[r2SCAN and HSE06] Cu2MnTiS4 (I-42m, tetragonal): strongest infrared line = 400 cm-1, strongest infrared line's intensity = 1454 km/mol, total infrared intensity = 3041 km/mol, highest polar longitudinal frequency = 447 cm-1
[r2SCAN+rVV10] ScSb3Te6 (R-3m, rhombohedral): highest phonon frequency = 215 cm-1, mean phonon frequency = 100 cm-1, Debye temperature of the mean phonon frequency = 192 K, widest phonon gap = 12 cm-1, zero point energy = 18.6 meV/atom, isochoric specific heat at 298 K = 0.207 J/(g K)